Within r2SCAN, ordered Zr₀.₅Hf₀.₅O₂ in P2₁2₁2 is found to have an electron effective mass of 1.51 m_e. AlGaO₃ in R3c (+2.4% uniaxial strain along [0001]) was studied in PBEsol, where its electron effective mass equals 0.32 m_e. W4Se7Te in Cm (+1.6% uniaxial strain along [010], other dimensions held) was studied in GFN1-xTB (tight binding) (remark: doubtful), where its electron effective mass equals 0.64 m_e. Within PBEsol, HfO₂ in P3₁21 (+4.5% shear strain between [11-20] and [1-100]) is found to have an electron effective mass of 0.62 m_e. cubic perovskite MgCsF₃ was studied in r2SCAN, where its electron effective mass equals 0.44 m_e. Na3OCl in Pm-3m (-1% biaxial strain in the (111) plane) was studied in PBEsol+D3(BJ), where its electron effective mass equals 0.35 m_e. Within LDA, h-BN in P63/mmc is found to have an electron effective mass of 0.51 m_e. Within LDA, an isolated sheet of ordered SnS₀.₅Se₁.₅ is found to have an electron effective mass of 0.31 m_e.